Computed values

r2SCAN+rVV10 run on CaInTe2 (P4/mmm) finished: shear modulus = 20.3 GPa, Young's modulus = 52.9 GPa, Poisson ratio = 0.30, density = 5.47 g/cm³, hydrostatic bulk modulus = 44.4 GPa, universal anisotropy index = 0.79
hybrid DFT (HSE06) run on V2O3(OH) (Pm) finished: sizes of the largest moments within atomic spheres (V) = 1.49 μB
r2SCAN+U+rVV10 run on MnIF2 (C2/m) finished: nearest neighbours (Mn–F) = 2.12 Å, nearest neighbours (I–I) = 3.25 Å
r2SCAN+rVV10 shifted to the HSE06 gap run on RbPuTeBr2 (Cmcm) finished: calculated onset above band gap = 0.00 eV, onset of direct absorption at 10 per μm = 1.24 eV, direct absorption at 589 nm = 4.7 per μm, efficiency of an ideal solar cell 0.5 μm thick by direct absorption = 33.3 %
r2SCAN+U+rVV10 shifted to the HSE06 gap run on KPbMnCl5 (C2/c) finished: refractive index at 589 nm (nearly perpendicular to the bc plane) = 1.80, refractive index at 589 nm (at 6° from c) = 1.82, refractive index at 589 nm (along b) = 1.82
DFT (r2SCAN) run on RhPd6Cu (P4/mmm) finished: resistivity times mean free path along worst axis = 14.4 ×10⁻¹⁶ Ω m², spin polarisation of current = 15 %
DFT (r2SCAN) run on SrCuRuO5 (C2/c) finished: density = 5.47 g/cm³
r2SCAN+rVV10 run on C16H20N2O2 (P21) finished: electrons per atom (filled shells, C 2p) = 2.8, band centre from the valence band top (filled shells, C 2p) = -5.14 eV, electrons per atom (filled shells, H 1s) = 0.7, band centre from the valence band top (filled shells, H 1s) = -5.37 eV, electrons per atom (filled shells, O 2p) = 4.7, band centre from the valence band top (filled shells, O 2p) = -3.39 eV